Calculated properties

compound	symmetry	functional	calculated density [g/cm³]	E_hull (compound itself excluded from the hull) [meV atom⁻¹]	E_coh per atom [eV per atom]	DOS(EF) [per eV per atom]
Hf3NbOs4	I4/mmm	DFT (r2SCAN)	17.21	29	7.86	0.25
PtNa2H2	I4/mmm	DFT (r2SCAN)	5.69	1	2.88	0.05